Computed values

## 4H-CSi, complex formed by a magnesium atom occupying a silicon lattice site and a vanadium atom occupying a silicon lattice site, 4H polytype, charge +1, Cs symmetry, local vibrational mode: the 3rd highest of 4, mostly of atoms other than the defect's Mg, in a phonon gap
r2SCAN results
remark: its lab check passed, but had no case like this
wave number within the harmonic approximation: 657 1/cm
harmonic wavenumber for ¹²C → ¹³C isotopic substitution at a site 2.15 Å from the Mg atom of the defect: 652 1/cm

## H interstitial in amorphous In-Hf-Zn-O (In:Hf:Zn = 3:1:2), 145-atom sample no. 4
HSE06 (relaxed in HSE06) + transition-state theory with r2SCAN prefactors results
remark: a learned potential made the glass; the activation energy is too high, to judge by measurements on In-Ga-Zn oxides
defect diffusivity at 100 °C in charge state +1, as log10(D in cm²/s): -18.3
defect diffusivity at 200 °C in charge state +1, as log10(D in cm²/s): -14.9
defect diffusivity at 300 °C in charge state +1, as log10(D in cm²/s): -12.8
defect diffusivity at 400 °C in charge state +1, as log10(D in cm²/s): -11.2

## gas-phase ligand exchange TiHCpCl2 + BH3 → TiH2CpCl + BH2Cl
PBE0-D3(BJ)//ωB97X-D3(BJ) results
remark: not checked against measurements
ΔrH(298 K): 91.8 kJ/mol

## gas-phase oxidative addition of HBr to RhCl(CO) to form RhHBrCl(CO)
ωB97X-D3(BJ) results
r(Br···H) in the product (cleaved bond): 2.83 angstrom
Mayer bond order (MBO) of the cleaved Br–H bond in the product: 0.00
Rh-Br distance in the product (new bond): 2.38 angstrom
Mayer bond order of the new Rh-Br bond in the product: 0.95
Rh-H distance in the product (new bond): 1.49 angstrom
Mayer bond order of the new Rh-H bond in the product: 0.90

## aqueous oxidation of the Si-H bond of Si-H at a corner of a ten-atom cage cut from silicon and capped with H, as on a (111) face (a cluster model of silicon) by H2O2 with HF, 3 further explicit waters, etchant at 1 mol/L, its parts already together, one-step oxidation
r2SCAN-D4/SMD//B3LYP-D4 results
remark: this method missed its lab check; the change with temperature is unreliable
log10 of the Eyring rate constant per bond (s⁻¹) at 80 °C and 1 M preassociated etchant: -3.9

## Si2Ti (Fddd, orthorhombic), freestanding 1.24 nm (010) film, with a the shortest axis and c the longest, 18 atomic layers, both faces Si-terminated and cut 0.72 Å above the next Ti layer, with 4.9 F atoms/nm² adsorbed in an ordered layer on the top face
RPBE on rescaled r2SCAN geometries results
Fermi-level DOS normalized per conductor atom: 0.446 states/(eV atom)

## amorphous GeSe, reaction Ge-Ge + HF → Ge-F + H-Ge of one molecule with one Ge-Ge bond, at one 2.55 Å bond picked as typical, with the attacked Ge bonded to 2 Se and 2 Ge, and the leaving Ge to 3 Se and 1 Ge at angles of 105°, 115° and 132° to the bond
rev-vdW-DF2 on r2SCAN+rVV10 geometries results
remark: not checked against measurements; a learned potential made the glass
energy of the pre-reaction complex relative to the gas-phase molecule and the bare glass: 0.37 eV

## OH⁻-mediated Al–O bond scission in the Al2O3 model cluster AlCl2(H2O)-OAl(OH)2(H2O) in water, 3 further explicit waters, etchant at 1 mol/L, hydrolysis
LC-ωPBE-D3(BJ)/SMD//B3LYP-D4 results
remark: this method missed its lab check; the change with temperature is unreliable; the metal has fewer neighbors than in many solids, so may react far more easily than its film; the metal may hold too few waters; ωB97M-V's barriers on metals are below measured ones; forms with a further bridge, which can be much lower, were left out
log10 of the reaction rate per bond in 1/s from the Eyring equation at 80 °C with 1 M etchant: 9.3

## outward diffusion of B at the Ni-terminated δ-Ni2Si(100) surface, axes b < a < c, 1.9 B atoms/nm², from its most stable site up to 2.15 Å deep to that on the surface
RPBE + harmonic transition-state theory on rescaled rev-vdW-DF2 geometries and vibrations results
remark: not checked against measurements
log₁₀(k/s⁻¹) at 200 °C: 0.5
log₁₀(k/s⁻¹) at 300 °C: 2.7
log₁₀(k/s⁻¹) at 400 °C: 4.1

## monoclinic HfO2, point defect Mn(Hf), charge -2, 5 unpaired electrons, no free-carrier scattering, 1e20 defects/cm³, 300 K, relaxation-time approximation
r2SCAN + T-matrix and Boltzmann transport results
remark: this method missed its lab check on dopants that give free carriers; the defect's scattering is probably a little low; leaves out scattering by the defect's spin or reorientation; the host's anharmonic force constants fit less well than usual
upper cutoff frequency for 50% of the cumulative phonon thermal conductivity: 2.2 THz
phonon mean-free-path threshold below which 50% of heat conduction occurs: 39 nm

## (0001) facet of LaF3, ligand transfer F* + AlCl(CH3)2 → Cl* + AlF(CH3)2, which hands Cl to a top La atom (originally bonded to 9 F; already with 2 Cl in place of as many F), 1.33 nm² cell
r2SCAN+rVV10 results
remark: the saddle may be that of another motion
ZPVE correction to the activation barrier from the adsorbed state: 0.00 eV
zero-point energy correction to the transition-state energy, relative to the separated reactants: 0.06 eV

## α-quartz SiO2(10-10) at 7.6 vicinal silanol groups/nm², etch step (*O)2Si(OH)2 + H2O(g) → (*O)Si(OH)3 + *OH (H2O breaking the Si-O back bond, with a neighbouring group of the surface as the proton's relay; once the site has reacted with 1 H2O), 1.31 nm² cell
r2SCAN+rVV10 results
remark: this method missed its lab check on barriers; a higher saddle may lie on the way
ΔE‡ relative to the adsorbed reactants: 1.63 eV
ΔETS vs. isolated reactants: 0.95 eV
reverse barrier: 0.97 eV